| Crystal | Space group | System | Functional | Result |
|---|---|---|---|---|
| Sc2SbS | R-3m, #166 | - | MACE-MPA-0 (machine-learned potential) | formation energy -1.36 eV/atom |
| Au7PtHf | Imm2, #44 | - | r2SCAN | formation energy -0.22 eV/atom |
| C20H8F2Mn2O8S2 | P-1, #2 | - | LDA | volume 11.7 Å³/atom |
| ScLaO | P4/nmm, #129 | with the lattice vectors of LaAlO | PBEsol | bulk modulus 75 GPa |
| TiSOCl6 | P-1, #2 | (001)-plane biaxial strain: -3% | r2SCAN+rVV10 | calculated smallest direct gap 2.655 eV |
| B5PBi2Sb2 | I-4m2 | - | MACE-MPA-0 (machine-learned potential) | formation energy 0.48 eV/atom |
| Ge3H12AlN | R3m, #160 | - | LDA | hole mass (harmonic mean over directions) 1.655 m_e |
| AlCo6Rh | P-6m2, #187 | - | HSE06 | calculated band gap 0.00 eV |